Calculated properties

LDA predicts that wurtzite MgO with 6 Be for Mg in 16 formula units (single quasi-random supercell, zero stress) (remark: not checked against measurements; the rock-salt cell is probably only metastable; the rock-salt cell is far from its ideal form; the wurtzite cell's phonons weren't tested) has an energy relative to the rock-salt phase of -72.9 meV per formula unit.
HSE06 on r2SCAN+rVV10 geometries predicts that wurtzite MgO with 3 Be for Mg in 16 formula units (most favorable arrangement found, no external stress) (remark: not checked against measurements; the wurtzite cell's phonons weren't tested) has an energy relative to the rock-salt phase of 10.1 meV per formula unit.
HSE06 on r2SCAN+rVV10 geometries predicts that wurtzite ZnO (relaxed to zero stress) (remark: not checked against measurements; the wurtzite cell's phonons weren't tested) has an energy relative to the rock-salt phase of -268.8 meV per formula unit.
r2SCAN+rVV10 predicts that wurtzite MgO (relaxed to zero stress) (remark: not checked against measurements; the wurtzite cell's phonons weren't tested) has an energy relative to the rock-salt phase of 155.3 meV per formula unit.
LDA gives wurtzite SrO (relaxed to zero stress) (remark: not checked against measurements; the wurtzite cell's phonons weren't tested) an energy relative to the rock-salt phase of 186.8 meV per formula unit.
HSE06 on r2SCAN+rVV10 geometries gives wurtzite MgO with 2 Be for Mg in 16 formula units (single quasi-random supercell, zero stress) (remark: not checked against measurements; the wurtzite cell's phonons weren't tested) an energy relative to the rock-salt phase of 42.7 meV per formula unit.
PBEsol predicts that wurtzite MgO with 8 Be for Mg in 16 formula units (single quasi-random supercell, zero stress) (remark: not checked against measurements; the rock-salt cell is probably only metastable; the wurtzite cell's phonons weren't tested) has an energy relative to the rock-salt phase of -161.6 meV per formula unit.